dissociation of cyclo[CH2CH2CHCHCH]* into CpH* and H* on the Ru(10-15) surface
functional: r2SCAN+rVV10//rev-vdW-DF2
remark: the same calculation in rev-vdW-DF2 missed its lab check
activation barrier relative to the adsorbed reactant: 0.14 eV